Computed values

Q: What does r2SCAN give for brüggenite (Ca(IO3)2·H2O)?
A: The minimum H–O interatomic distance is 0.97 angstrom, the minimum I–O interatomic distance is 1.80 angstrom and the minimum Ca–O interatomic distance is 2.32 angstrom.

Task: estimate the r2SCAN result for Hf2FeCoIr2Al2 (P-4m2).
Answer: minimum Co–Al interatomic distance 2.67 angstrom, minimum Hf–Fe interatomic distance 2.67 angstrom, minimum Hf–Ir interatomic distance 2.67 angstrom and minimum Ir–Al interatomic distance 2.67 angstrom